According to r2SCAN, an O atom (bonded to 2 Ga and 1 Zn; 2.94 Å from the defect) at an O vacancy holding two H (charge 0; as two H on metals; the missing O was bonded to 3 Ga; nearest metals Ga at 1.8 Å, Ga at 2.1 Å, Ga at 2.2 Å, Ga at 3.1 Å and Zn at 3.4 Å) in a-GaZnO (Ga:Zn = 5:1) (remark: not checked against measurements; a learned potential made the glass; with the core hole its sign may differ) has a ΔEB(O 1s, initial state) with respect to the pristine-film O average of 0.12 eV and an initial-state oxygen 1s core-electron binding energy minus that of the same atom without the defect of 0.22 eV.